At the r²SCAN+U level, MnGeF6 (#14) shows an electrons per atom (filled shells, Mn 3d) of 5.1, a band centre from the valence band top (filled shells, Mn 3d) of -1.43 eV, an electrons per atom (filled shells, Ge 4s) of 0.5, a band centre from the valence band top (filled shells, Ge 4s) of -9.21 eV, an electrons per atom (filled shells, Ge 4p) of 0.7 and a band centre from the valence band top (filled shells, Ge 4p) of -6.38 eV.

According to r²SCAN+rVV10, Ag2CdGeTe4 (#82) has a hole mass (in the ab plane) of 0.53 m_e and a hole mass (along c) of 0.44 m_e.

According to r²SCAN, NaTl(BF4)2 (P-3) has a nearest neighbours (B–F) of 1.40 Å, a nearest neighbours (Na–F) of 2.27 Å and a nearest neighbours (Tl–F) of 3.01 Å.

At the r²SCAN level, Cs2Sb2OF10 (#13) (remark: elastically unstable) shows an elastic constant (C46) of -1.4 GPa.

At the r²SCAN+rVV10 level, RbAg4Cl7 (#71) shows a states at the Fermi level per eV per atom of its element (Ag 4d) of 0.47 and a states at the Fermi level per eV per atom of its element (Cl 3p) of 0.37.

According to r²SCAN, ordered Ba0.0625Sr0.1875Ca0.75 (#123) has a log moment slope with log volume of 1.43 and a hydrostatic bulk modulus of 15.4 GPa.

At the r²SCAN level, Ba6MgAg5 (#65) shows a nearest neighbours (Ba–Ag) of 3.45 Å and a nearest neighbours (Ba–Mg) of 3.63 Å.

According to r²SCAN, Y2Zr2GaSb (#107) has an absorption of a small sphere in water (400 to 700 nm) of 18 μm²/μm³ and an absorption of a small sphere in water (700 to 1350 nm) of 6.3 μm²/μm³.

According to r²SCAN, YFeCoB2 (#119) has a plasma frequency of 2.43 eV, a rms Fermi velocity of 3.67 ×10⁵ m/s, a resistivity times mean free path of 31.7 ×10⁻¹⁶ Ω m², a lowest plasma frequency of 1.89 eV, a highest plasma frequency of 2.65 eV and a resistivity times mean free path along best axis of 27.2 ×10⁻¹⁶ Ω m².

According to r²SCAN+rVV10, Na3Tl3SnCl8 (#166) has a formation energy of -1.5 eV/atom.

At the r²SCAN+U level, Cs3Ag2NpBr9 (#164) shows a band centre from the valence band top (filled shells, Np 5f) of -2.30 eV, an electrons per atom (filled shells, Br 4p) of 5.5 and a band centre from the valence band top (filled shells, Br 4p) of -2.56 eV.

At the r²SCAN+rVV10 level, Y3Ag3ZrSe8 (#166) shows an energy above hull of 49 meV/atom, a cohesive energy of 4.75 eV/atom and a density of 5.84 g/cm³.

According to r²SCAN, Ta2NiRh2 (Cmc21) has a resistivity times mean free path along worst axis of 24.4 ×10⁻¹⁶ Ω m².

According to r²SCAN, Ti6Co2Rh (#71) has a states at the Fermi level of 0.88 per eV per atom.

At the r²SCAN level, Rh5Ir2Pt (#139) shows a permittivity at 633 nm (ε1) of -35 and a permittivity at 633 nm (ε2) of 34.

At the r²SCAN level, Fe4Co3 (#8) shows a magnetisation of 2.43 T and a spin polarisation at Fermi level of -37 %.